First-principles data

| Compound | Space group | System | expt. | Method | Remark | Result |
|---|---|---|---|---|---|---|
| W₃Mo₂Si₁₀ | I4/mmm, #139 | As replacing Si (As_{Si}) (site 3 of 5), 10% As | - | r2SCAN+SOC | - | average DOS within approximately ±0.4 eV of the Fermi level 0.174 states/eV per atom |
| Pd₅HgAs | P4/mmm, #123 | neutral B interstitial (Bᵢ), 28-atom cell, from the pure elements | - | PBEsol | - | energy of formation 0.51 eV |
| Mg₄ZrAg₅ | P4/mmm, #123 | (110) facet, 6.8 Å film | - | mBEEF | doubtful: it includes the strain energy of another functional's geometry | surface energy 0.99 J/m^2 |
| NbPd₅Al | P4/mmm, #123 | Zn replacing Pd (Zn_{Pd}) (11-fold site), 1 in 20 | - | r2SCAN | - | ΔE_sub 1.70 eV |
| Ca₂AgAl₇ | P4mm, #99 | Li replacing Ag (Li_{Ag}), 1 in 4 | - | HSE06 | - | average DOS within approximately ±0.4 eV of the Fermi level 0.202 states/eV per atom |
| WMn₂Si | Fm3̄m, #225 | - | - | PBEsol+DMFT | - | largest paramagnetic-state d-shell local moment at long times 0.111 μ_B; largest unscreened (instantaneous) d-shell local moment 1.763 μ_B; mass enhancement m*/m 1.229 |
| ScAuZnAl | F4̄3m, #216 | (110) facet, 4.5 Å film | - | r2SCAN | - | WF 4.15 eV |
| Bi₃Se₃O | P6₃/m, #176 | (0001) facet, 12.1 Å film | - | PBEsol | - | surface energy 0.26 J/m^2 |
| Hf6Zr2N | Fm-3m | (111) surface, 20.6 Å film | - | r2SCAN | - | surface energy 1.88 J/m^2 |
| TaWMo₃N₅ | P3m1, #156 | neutral Ta-on-W antisite (Ta_{W}), 40-atom cell | - | r2SCAN | - | average DOS within approximately ±0.4 eV of the Fermi level 0.437 states/eV per atom |
| Cs₂TiF₆ | Fm3̄m, #225 | (110) facet, 9.5 Å film | - | HSE06 | - | electron affinity (EA) 2.62 eV |
| Ba₂Si | P31m, #157 | - | - | HISS | - | calculated energy gap between occupied and unoccupied states 0.135 eV |
| Ba₃Hf₃As₅P | Cm, #8 | - | - | LDA | doubtful: it includes the strain energy of another functional's geometry | enthalpy of mixing ΔH_mix from the R3̄m end members BaHfAs₂ and BaHfP₂ 1.155 meV per atom |
| Mg₃Pb₄Se₇ | C2/m, #12 | (110) facet, 8.0 Å film | - | HSE06 | - | ionization potential 5.44 eV |
| Sc3Ru2In3 | P31m | neutral Sc vacancy, 24-atom cell | - | HSE12s | - | average DOS within approximately ±0.4 eV of the Fermi level 0.540 states/eV per atom |
| InGaCl6 | - | sheet | - | LDA | - | ionization potential 8.08 eV |
| SrRu₂Ge₂ | I4/mmm, #139 | (100) facet, 4.3 Å film | - | r2SCAN | - | WF 3.91 eV |
| Mg₂Rh | Cmcm, #63 | (010) facet, 13.6 Å film | - | HISS | - | calculated electronic band gap 0.00 eV |
| AgCuAl₂Te₄ | I4̄2m, #121 | - | - | WC | - | CBM effective mass 0.09 m₀ |
| LaCo3Ga2 | P6/mmm | Zn substituting for Ga, 1 in 12 | - | PBEsol | - | ΔE_sub 0.75 eV |
| La₂Pd₃ZnGe₄ | C222, #21 | Cu replacing Ge (Cu_{Ge}) (site 2 of 3), 1 in 12 | - | PET-OMat-S (machine-learned potential) | - | ΔE_sub 0.89 eV |
| Ba2TeS4 | P21/m | - | - | r2SCAN | - | cell parameter a 7.231 Å; b-axis lattice constant 6.677 Å; unit cell dimension c 9.053 Å |
| Zr₄RhGe | I422, #97 | (100) facet, 6.5 Å film | - | r2SCAN+SOC | doubtful: it includes the strain energy of another functional's geometry | surface energy 2.04 J/m^2 |
| La₄IrRh₃Au₂ | Cm, #8 | - | - | PBEsol | - | average volume per atom 22.3 Å³/atom |
| CuCo2Ge2 | P2/c | Al substituting for Co (11-fold site), 1 in 12 | - | PBEsol | doubtful: it relaxed to a cell whose proportions differ from the given one's by over 8% | ΔE_sub 0.64 eV |
| Ga₆Al₂N₅P₃ | Pm, #6 | neutral Ga vacancy (V_{Ga}) (site 6 of 6), 32-atom cell | - | HSE06 | - | calculated widest DOS gap near the Fermi level EF 0.434 eV; calculated energy gap between occupied and unoccupied states 0.000 eV |
| ZrAuAl | F4̄3m, #216 | - | - | HSE06 | - | isotropic aggregate VP 5.008 km s⁻¹; transverse elastic wave velocity in the polycrystal 2.724 km s⁻¹; Debye temperature from elastic constants 329.9 K |
| Mn5Si3-type Zr₅Si₃ | - | Cu replacing Si (Cu_{Si}), 1 in 12 | - | PBEsol | - | average DOS within approximately ±0.4 eV of the Fermi level 0.599 states/eV per atom |
| LiCdBO₃ | P1̄, #2 | - | density = 4.5 g/cm³ (α, triclinic) | HSE06 | - | cell parameter a 5.194 Å; b-axis lattice constant 5.237 Å; unit cell dimension c 6.178 Å; theoretical density 4.448 g/cc; average nearest-neighbor distance ⟨dNN⟩ 1.598 Å; smallest interatomic separation 1.370 Å |
| TaWCr2 | P4/mmm | - | - | LDA | doubtful: it includes the strain energy of another functional's geometry | E_f 0.00 eV atom⁻¹ |
| Ba₃As₂Sb | P6̄2m, #189 | - | - | r2SCAN | - | Voigt–Reuss–Hill shear modulus 15.83 GPa; Hill-averaged Young's modulus 41.06 GPa; C11 55.33 GPa; C12 28.52 GPa; C13 21.25 GPa; C33 51.50 GPa |
| LiO2 | Pa-3 | (001) surface, 9.6 Å film | - | r2SCAN+rVV10 | - | electron affinity (EA) 4.73 eV |